crystal & space group & case & theory & remark & ¹³⁹La isotropic hyperfine coupling constant [MHz] & lanthanum-139 axial hyperfine parameter b (with A∥ = a + 2b) [MHz] \\
\hline
hexagonal La$_2$O$_3$ & P$\bar{3}$m1 & Al$_{La}$–Y$_{La}$ pair, charge +1, spin 1/2, about C1 symmetry, nucleus: La with 7 O at 2.34 to 2.84 Å, 4.62 Å from the atom with the most spin & DD-PBE0 on HSE06 geometries & a lower, rearranged state exists; the isotropic part lacks core polarization & 21.2 & 5.16 \\